Compound  Space group  Theory  Result
SrPdPtGa5  Imm2  r²SCAN  electrons per atom (filled shells, Pd 4d) 9.3; band centre from the Fermi level (filled shells, Pd 4d) -3.90 eV; electrons per atom (filled shells, Pt 5d) 9.0; band centre from the Fermi level (filled shells, Pt 5d) -4.01 eV; electrons per atom (filled shells, Ga 4s) 1.1; band centre from the Fermi level (filled shells, Ga 4s) -6.46 eV
Sc2Ir5P2  P4/mmm  r²SCAN  electrons per atom (filled shells, Sc 3d) 1.8; band centre from the Fermi level (filled shells, Sc 3d) -2.87 eV; electrons per atom (filled shells, Ir 5d) 8.0; band centre from the Fermi level (filled shells, Ir 5d) -3.24 eV; electrons per atom (filled shells, P 3p) 3.5; band centre from the Fermi level (filled shells, P 3p) -6.15 eV
K3Tb(PO4)2  P21/m  r²SCAN  electrons per atom (filled shells, K 3p) 6.0; band centre from the valence band top (filled shells, K 3p) -11.43 eV; electrons per atom (filled shells, Tb 5d) 1.2; band centre from the valence band top (filled shells, Tb 5d) -3.41 eV; electrons per atom (filled shells, P 3p) 1.1; band centre from the valence band top (filled shells, P 3p) -4.76 eV
LaAl  Cmcm  r²SCAN  electrons per atom (filled shells, La 5d) 2.3; band centre from the Fermi level (filled shells, La 5d) -1.65 eV; electrons per atom (filled shells, La 4f) 0.1; band centre from the Fermi level (filled shells, La 4f) -1.12 eV; electrons per atom (filled shells, Al 3p) 2.1; band centre from the Fermi level (filled shells, Al 3p) -2.07 eV
C9H6N2O2S  P-1  r2SCAN+rVV10  electrons per atom (filled shells, N 2p) 3.6; band centre from the valence band top (filled shells, N 2p) -4.85 eV; electrons per atom (filled shells, S 3p) 3.8; band centre from the valence band top (filled shells, S 3p) -3.28 eV
LiGaRh4O8  F-43m  r²SCAN  electrons per atom (filled shells, Ga 4s) 0.6; band centre from the valence band top (filled shells, Ga 4s) -7.29 eV; electrons per atom (filled shells, Ga 4p) 0.7; band centre from the valence band top (filled shells, Ga 4p) -5.80 eV; electrons per atom (filled shells, Rh 4d) 7.3; band centre from the valence band top (filled shells, Rh 4d) -2.33 eV
Tl3AcSc2Te6  C2/m  r2SCAN+rVV10  electrons per atom (filled shells, Tl 6s) 1.9; band centre from the valence band top (filled shells, Tl 6s) -5.49 eV; electrons per atom (filled shells, Tl 6p) 1.1; electrons per atom (filled shells, Sc 3d) 1.6; band centre from the valence band top (filled shells, Sc 3d) -2.62 eV; electrons per atom (filled shells, Ac 6d) 1.9
La3GaO  P4/mmm  r²SCAN  electrons per atom (filled shells, La 5d) 2.1; band centre from the Fermi level (filled shells, La 5d) -1.72 eV; electrons per atom (filled shells, La 4f) 0.2; band centre from the Fermi level (filled shells, La 4f) -1.55 eV; electrons per atom (filled shells, Ga 4s) 1.2; band centre from the Fermi level (filled shells, Ga 4s) -6.02 eV
C13H6F5NO2  P-1  r2SCAN+rVV10  electrons per atom (filled shells, C 2p) 2.5; band centre from the valence band top (filled shells, C 2p) -5.47 eV; electrons per atom (filled shells, H 1s) 0.6; band centre from the valence band top (filled shells, H 1s) -6.63 eV; electrons per atom (filled shells, O 2p) 4.6; band centre from the valence band top (filled shells, O 2p) -4.38 eV
ordered Ti2In0.5Al0.5  C2/m  r²SCAN  electrons per atom (filled shells, Ti 3d) 2.9; band centre from the Fermi level (filled shells, Ti 3d) -1.15 eV; electrons per atom (filled shells, In 5s) 1.1; band centre from the Fermi level (filled shells, In 5s) -6.31 eV; electrons per atom (filled shells, In 5p) 2.6; band centre from the Fermi level (filled shells, In 5p) -2.75 eV
Lu2Cu(SO4)2(TeO3)2  P-1  r2SCAN+U  electrons per atom (filled shells, Lu 5d) 1.2; band centre from the valence band top (filled shells, Lu 5d) -3.76 eV; electrons per atom (filled shells, Lu 4f) 14; band centre from the valence band top (filled shells, Lu 4f) -2.01 eV; electrons per atom (filled shells, Cu 3d) 9.2; band centre from the valence band top (filled shells, Cu 3d) -3.02 eV
Ba2Pt6GaP  R-3m  r²SCAN  electrons per atom (filled shells, Ba 5p) 6.0; band centre from the Fermi level (filled shells, Ba 5p) -13.38 eV; electrons per atom (filled shells, Pt 5d) 9.1; band centre from the Fermi level (filled shells, Pt 5d) -3.06 eV; electrons per atom (filled shells, Ga 4s) 1.2; band centre from the Fermi level (filled shells, Ga 4s) -7.42 eV